Calculated properties

delafossite CuCoO₂ by DFT-r2SCAN -> high-frequency dielectric constant ε∞ (r2SCAN) 10.44